First-principles data

clean Pt(111) surface, reaction [C5H7O2]* + Ru(tmm)(CO)3 → [C5H7O2]Ru(tmm)(CO)2* + CO (Ru(tmm)(CO)3 = tricarbonyl(trimethylenemethane)ruthenium) at a full inhibitor layer of acetylacetone (enol) (bound by Hacac → C5H7O2* + ½ H2; 2.4 per nm²), 1.67 nm² supercell, gas pressure 10 Pa by transition-state theory on optB88-vdW//r2SCAN+rVV10 (remark: not checked against measurements; with estimated vibrations) -> log10[k_des(product) (s⁻¹)] at 250 °C 12.9
amorphous Si3N4 surface with 4.3 NH2 nm⁻² and 4.3 NH nm⁻², reaction N-H* + MoCl5 → N-MoCl4* + HCl at a full inhibitor layer of methanesulfonic acid (bound by MeSO3H + NH2* → CH3SO3* + NH3; 3.4 per nm²), less one molecule per cell,, 1.16 nm² supercell, gas pressure 10 Pa by transition-state theory on r2SCAN+rVV10 (remark: not checked against measurements; its edge-sharing tetrahedra may be unusually reactive; one patch of a glass that a learned potential made; the slab has a lower form; with estimated vibrations) -> log10[k_des(product) (s⁻¹)] at 400 °C 8.4, decadic logarithm of the reaction probability per incident molecule at 400 °C -4.6
hydroxylated monoclinic ZrO2(-111), with 4.5 bridging OH per nm², carrying the product of O-H* + MoO2Cl2 → O-MoO2Cl* + HCl, reaction MoO2Cl* + H2 → MoHO2* + HCl, 1.33 nm² supercell, gas pressure 10 Pa by transition-state theory on r2SCAN+rVV10 (remark: not checked against measurements; the precursor's own reaction is doubtful) -> log10[k_des(product) (s⁻¹)] at 250 °C 13.0, decadic logarithm of the reaction probability per incident molecule at 250 °C -17.6
amorphous TiO2 with 4.1 OH per nm², reaction O-H* + Ru(EtCp)2 → O-Ru(EtCp)* + EtCpH (Ru(EtCp)2 = bis(ethylcyclopentadienyl)ruthenium) at a full inhibitor layer of pyridine (bound by pyridine + H* → C5H6N*; 1.4 per nm²), 1.46 nm² cell, gas at 10 Pa by transition-state theory on r2SCAN+rVV10 (remark: not checked against measurements; one patch of a glass that a learned potential made; the reference layer relaxed to a lower form; with estimated vibrations) -> log10[k_des(product) (s⁻¹)] at 250 °C 10.7, decadic logarithm of the reaction probability per incident molecule at 250 °C -19.2
amorphous SiO2 with 4.1 OH per nm², carrying the product of O-H* + Ru(tmm)(CO)3 → O-Ru(CO)3(tmm·H)*, reaction Ru(CO)3(tmm·H)* + H2 → RuH(CO)3* + tmm·H2, 1.45 nm² cell, gas at 10 Pa by transition-state theory on r2SCAN+rVV10 (remark: not checked against measurements; one patch of a glass that a learned potential made; the slab has a lower form) -> log10[k_des(product) (s⁻¹)] at 250 °C 11.8, decadic logarithm of the reaction probability per incident molecule at 250 °C -12.6
(110) face of silicon in which every outermost atom carries one hydrogen atom, reaction Si-H* + SiMe3(NMe2) → Si-SiMe3* + HNMe2 (SiMe3(NMe2) = (dimethylamino)trimethylsilane), 1.25 nm² supercell, gas pressure 10 Pa by transition-state theory on ωB97M-V//r2SCAN+rVV10 (remark: not checked against measurements) -> log10[k_des(product) (s⁻¹)] at 250 °C 12.9
amorphous HfO2 with 6.7×10¹⁴ OH/cm², reaction [C6H13S]* + HfCp(NMe2)3 → NMe2* + [C6H13S]Hf(C5H5)(NMe2)2 (HfCp(NMe2)3 = (cyclopentadienyl)tris(dimethylamido)hafnium) at a full inhibitor layer of hexanethiol (bound by HexSH + OH* → C6H13S* + H2O; 4.2 per nm²), less one molecule per cell,, 1.19 nm² supercell, gas pressure 10 Pa by transition-state theory on optB88-vdW//r2SCAN+rVV10 (remark: not checked against measurements; one patch of a glass that a learned potential made; with estimated vibrations) -> log10[k_des(product) (s⁻¹)] at 250 °C 11.5
amorphous Al2O3 with 7.2 OH per nm², reaction [C2H5O]* + MoCl5 → Cl* + [C2H5O]MoCl4 at a full inhibitor layer of ethanol (bound by EtOH + OH* → C2H5O* + H2O; 5.4 per nm²), less one molecule per cell,, 1.11 nm² cell, gas at 10 Pa by transition-state theory on optB88-vdW//r2SCAN+rVV10 (remark: not checked against measurements; in the adsorbed product the ligand only bridges to the surface; one patch of a glass that a learned potential made; the slab has a lower form; with estimated vibrations) -> log10[k_des(product) (s⁻¹)] at 400 °C 11.2